According to HSE06 hybrid DFT, a (010) slab of Hg3SeTe2 in Imm2, no. 44 (6.8 Å thick film) has a valence band maximum below the vacuum level of 5.5 eV.
According to HSE12s, a sheet of Sb2SeTe2 in P2_1/m, no. 11 (3 layers thick) has a valence band maximum below the vacuum level of 5.1 eV.